formula	space group	theory	result
Y2CoRhO6	P21/c	r2SCAN+U	stiffness matrix element C46 6.3 GPa
orthorhombic Ga5 Ru6 Ta1	Cmmm	r2SCAN	stiffness matrix element C44 125 GPa; stiffness matrix element C55 114 GPa; stiffness matrix element C66 95.3 GPa
Y2CuSi	P21/m	r2SCAN	stiffness matrix element C44 57.4 GPa; stiffness matrix element C55 38.3 GPa; stiffness matrix element C66 58.6 GPa; stiffness matrix element C15 -4.6 GPa; stiffness matrix element C25 -3.0 GPa; stiffness matrix element C35 10.9 GPa
Pd8Cu2Sn	C2/m	r2SCAN	stiffness matrix element C46 0.5 GPa
orthorhombic Bi1 Co1 Sb1	Pmn2₁	r2SCAN	stiffness matrix element C44 91.4 GPa; stiffness matrix element C55 44.1 GPa; stiffness matrix element C66 72.9 GPa
rhombohedral Al4 As4 Cd1 S1	R3m	r2SCAN	stiffness matrix element C11 131 GPa; stiffness matrix element C12 45.6 GPa; stiffness matrix element C13 38.9 GPa; stiffness matrix element C33 145 GPa; stiffness matrix element C44 32.1 GPa; stiffness matrix element C14 -11.3 GPa
monoclinic O8 P2 Ti1 Y1	C2	r2SCAN+U	stiffness matrix element C11 93.6 GPa; stiffness matrix element C12 16.8 GPa; stiffness matrix element C13 51.9 GPa; stiffness matrix element C22 181 GPa; stiffness matrix element C23 95.9 GPa; stiffness matrix element C33 162 GPa
monoclinic Ni2 Pd3 Pt1	C2/m	r2SCAN	stiffness matrix element C46 3.6 GPa
triclinic F5 O7 V6	P1	r2SCAN+U	stiffness matrix element C11 227 GPa; stiffness matrix element C12 149 GPa; stiffness matrix element C13 136 GPa; stiffness matrix element C22 263 GPa; stiffness matrix element C23 121 GPa; stiffness matrix element C33 311 GPa
orthorhombic F5 K2 Ti1	Pnma	r2SCAN+U	stiffness matrix element C11 64.5 GPa; stiffness matrix element C12 20.5 GPa; stiffness matrix element C13 25.6 GPa; stiffness matrix element C22 98.9 GPa; stiffness matrix element C23 22.0 GPa; stiffness matrix element C33 63.5 GPa
Ca2LaCu6	P6/mmm	r2SCAN	stiffness matrix element C11 108 GPa; stiffness matrix element C12 65.1 GPa; stiffness matrix element C13 45.8 GPa; stiffness matrix element C33 66.0 GPa; stiffness matrix element C44 21.4 GPa
orthorhombic As1 Cu1 Mg1	Pnma	r2SCAN	stiffness matrix element C11 165 GPa; stiffness matrix element C12 34.7 GPa; stiffness matrix element C13 54.9 GPa; stiffness matrix element C22 159 GPa; stiffness matrix element C23 62.7 GPa; stiffness matrix element C33 154 GPa
YCoGe3	Cmmm	r2SCAN	stiffness matrix element C11 188 GPa; stiffness matrix element C12 83.5 GPa; stiffness matrix element C13 47.1 GPa; stiffness matrix element C22 240 GPa; stiffness matrix element C23 66.4 GPa; stiffness matrix element C33 183 GPa
triclinic La1 O20 Zr9	P1	r2SCAN	stiffness matrix element C44 49.2 GPa; stiffness matrix element C55 98.1 GPa; stiffness matrix element C66 93.6 GPa; stiffness matrix element C14 15.3 GPa; stiffness matrix element C15 5.7 GPa; stiffness matrix element C16 15.3 GPa
monoclinic Ba1 O14 P4 Ti2	C2/c	r2SCAN+U	stiffness matrix element C44 24.9 GPa; stiffness matrix element C55 62.7 GPa; stiffness matrix element C66 44.3 GPa; stiffness matrix element C15 -0.5 GPa; stiffness matrix element C25 7.9 GPa; stiffness matrix element C35 9.4 GPa
Mn3C	Pnma	r2SCAN	stiffness matrix element C44 39.3 GPa; stiffness matrix element C55 119 GPa; stiffness matrix element C66 107 GPa